DFT results

LDA gives the (010) surface of Ga2AlAs3 [Cc] (6.9 Å film) (remark: doubtful: it includes the strain energy of another functional's geometry) a γ_surf of 0.70 J/m^2. HSE06 predicts that the tetragonal Ir3Si(101) surface [#140] (thickness t = 6.6 Å) (remark: doubtful: it includes the strain energy of another functional's geometry) has a γ_surf of 2.59 J/m^2.